First-principles data

Compound & Space group & System & Method & Remark & Result & observed \\
\hline
hexagonal yttrium indate & P6$_{3}$cm & Ta incorporated on the Y sublattice (Ta$_{\mathrm{Y}}$) (site 2 of 2), sublattice concentration 1/6 & MN15-L & doubtful: the moment doesn't fit the electron count, so bands are partly filled on this k-mesh & net spin magnetisation per cell 1.875 μB; max. atomic spin moment m$_{s}$ 0.122 μB & - \\
PdAu2Sn3 & R-3c & Ga substituting for Sn, 8.33% Ga & GGA-PBEsol & - & average DOS within approximately ±0.4 eV of the Fermi level 0.371 states/eV per atom & - \\
barium nickel trioxide & P6₃mc & Be_Ni, 1 out of 6 & GGA-PBEsol & doubtful: a label or description may not fit the structure that was computed & mean distance between the dopant and its 6 nearest neighbours 1.882 Å & - \\
orthorhombic Ti$_{5}$MoMn$_{6}$ & Immm & - & HISS & - & calculated VBM–CBM gap 0.00 eV & - \\
SrMg2InGe & I4mm & Au substituting for Mg, 1 in 10 & GGA-PBEsol & - & substitutional energy -0.37 eV & - \\
orthorhombic GaAlSe$_{3}$ & Cmc2$_{1}$ & - & SCAN & - & reciprocal of the direction-averaged inverse hole effective mass 0.688 mₑ & - \\
RuAl6 & Cmcm & Mg substituting for Ru, 1 in 4 & r²SCAN & - & unit-cell parameter a 7.562 Å; unit-cell parameter b 6.718 Å; unit cell dimension c 8.857 Å; mean distance between the dopant and its 10 nearest neighbours 2.765 Å; change in average atomic volume 3.546 % & - \\
tetragonal anhydrous magnesium sulfate (MgSO$_{4}$) & I4$_{1}$/amd & (110) slab, thickness t = 11.6 Å & LAK & doubtful: it includes the strain energy of another functional's geometry & specific surface energy 0.61 J m-2 & - \\
orthorhombic LiRuO$_{3}$ & Pnma & - & r2SCAN+D3(BJ)-ATM & - & formation enthalpy -1.42 eV/atom & - \\
trigonal EuAl$_{2}$Ge$_{2}$ & P$\bar{3}$m1 & (11$\bar{2}$0) slab, thickness t = 4.2 Å & GGA-PBEsol & - & mean nearest-neighbor separation 2.614 Å; film thickness (nucleus to nucleus) 2.514 Å; shortest interatomic distance 2.509 Å & - \\
rhombohedral lithium antimony hexafluoride (LiSbF$_{6}$) & R$\bar{3}$ & Hg incorporated on the Li sublattice (Hg$_{\mathrm{Li}}$), sublattice concentration 1/4 & HSEsol & - & calculated maximum gap around the Fermi energy 4.259 eV; calculated occupied-unoccupied gap 0.983 eV; net spin magnetisation per cell 1 μB; max. atomic spin moment m$_{s}$ 0.392 μB & - \\
monoclinic Fe$_{5}$Rh & C2/m & (100) slab, thickness t = 12.9 Å & r²SCAN & - & average DOS within approximately ±0.2 eV of the Fermi level 0.532 states/eV per atom; degree of spin polarisation around E$_{F}$ -51.10 %; max. atomic spin moment m$_{s}$ 3.279 μB & - \\
tetragonal calcium dichloride (CaCl$_{2}$) & P4$_{2}$/mnm & (101) slab, thickness t = 6.9 Å & HSEsol & - & calculated VBM–CBM gap 6.28 eV & bulk CaCl2 (Pnnm): band gap = 10.5 eV (single crystal, XPS and quantum yield) \\
HfCrP & P-62m & - & r²SCAN & - & V/N 14.1 Å³ per atom & - \\
monoclinic BiSb$_{3}$Te$_{3}$ & C2/m & Se incorporated on the Te sublattice (Se$_{\mathrm{Te}}$) (next to 3 Bi and 3 Sb), sublattice concentration 1/18 & PET-MAD-S 1.6+D3(BJ) (machine-learned potential) & - & substitutional energy -0.25 eV & - \\
tetragonal SrRuNiSi$_{2}$ & I$\bar{4}$m2 & - & GGA-PBEsol & - & formation enthalpy -0.65 eV/atom & - \\
As3Se4 & R-3m & - & rVV10 & - & min. optical phonon freq. at Γ (imag. as negative) -42.65 cm⁻¹ & - \\
trigonal Li$_{2}$TeF$_{6}$ & P$\bar{3}$1m & (10$\bar{1}$0) slab, thickness t = 13.1 Å & GGA-PBEsol & - & CBM depth below vacuum 2.25 eV & - \\
RhAl8 & I4/mmm & (100) surface, 8.4 Å film & WC & - & average DOS within approximately ±0.2 eV of the Fermi level 0.396 states/eV per atom & - \\
monoclinic Ge$_{3}$SiC & Cm & Al incorporated on the Si sublattice (Al$_{\mathrm{Si}}$) (next to 1 C), Al doping level: 16.7% & r²SCAN & - & unit-cell parameter a 12.08 Å; unit-cell parameter b 3.616 Å; unit cell dimension c 9.094 Å; mean dopant–nearest-neighbour distance 1.973 Å; change in average atomic volume 0.290 % & - \\
rhombohedral MgCu$_{9}$Sn$_{2}$ & R$\bar{3}$m & - & SevenNet-0 (machine-learned potential) & - & formation enthalpy 0.00 eV/atom & - \\
SrSiAs2O8 & C2/m & - & HSE & - & calculated VBM–CBM gap 5.55 eV & - \\
orthorhombic V$_{5}$Ru$_{6}$Si & Cmmm & (010) slab, thickness t = 12.7 Å & HSE & - & calculated VBM–CBM gap 0.00 eV & - \\
trigonal MgCdSSe & P3m1 & (11$\bar{2}$0) slab, thickness t = 8.3 Å & r²SCAN & - & CBM depth below vacuum 3.71 eV & - \\
orthorhombic W$_{2}$TiMoSi$_{4}$ & Pmm2 & neutral Si monovacancy (V$_{\mathrm{Si}}$) (next to 4 Mo, 6 Si and 2 W), 32-atom supercell, elemental reference states & BEEF-vdW & doubtful: it includes the strain energy of another functional's geometry & formation energy E$_{f}$ 2.64 eV & - \\
Nb6Mo5Mn & Immm & neutral Mo vacancy (site 3 of 3), 24-atom cell & r²SCAN & - & average outward breathing displacement of the defect's nearest neighbours -0.048 Å; largest displacement of a host atom 0.069 Å & - \\
orthorhombic CdZnS$_{2}$ & Pmn2$_{1}$ & (100) slab, thickness t = 7.9 Å & vdW-DF-C09 & - & ionization potential (IP) 6.18 eV & - \\
tetragonal CaBe$_{2}$N$_{2}$ & I4/mcm & (100) slab, thickness t = 11.1 Å & HSE & - & ionization potential (IP) 5.78 eV & - \\
monoclinic Pb$_{2}$CdO$_{2}$I$_{2}$ & C2/m & sheet, 1-layer slab & DFT-LDA & doubtful: it includes the strain energy of another functional's geometry & formation enthalpy -1.15 eV/atom & - \\
tetragonal Cr$_{5}$Rh & P4/mmm & (110) slab, thickness t = 8.0 Å & r²SCAN & doubtful & work function 4.16 eV & - \\
tetragonal Zr$_{3}$Co$_{2}$Cu & P4/mmm & (110) slab, thickness t = 9.0 Å & optPBE-vdW & - & work function 3.89 eV & - \\
triclinic Rb$_{2}$Sb$_{2}$SSe$_{3}$ & P1 & As incorporated on the Se sublattice (As$_{\mathrm{Se}}$) (site 1 of 3), sublattice concentration 1/12 & MS-B86bl & - & net spin magnetisation per cell 0.999 μB; max. atomic spin moment m$_{s}$ 0.214 μB & - \\